Simulation summary

clean Ru(0001), surface Ru atom (bonded to 9 Ru, and to Cl of the adsorbate; level with the adsorbate-free surface's top heavy atom; one of 4 alike) beside intact adsorbed MoCl5, coverage 0.99 per nm² / r2SCAN ΔSCF on r2SCAN+rVV10 geometries (remark: its lab check passed, but had no case like this) / Ru 3d5/2 XPS peak position on a Fermi-referenced binding-energy scale calibrated with one measured line 279.67 eV / binding energy offset of the ruthenium 3d5/2 photoemission peak from the substrate's own peak -0.33 eV / Ru 3d5/2 initial-state shift vs. the substrate line -0.28 eV / final-state component of the Ru 3d5/2 CLS (referenced to the substrate line) -0.05 eV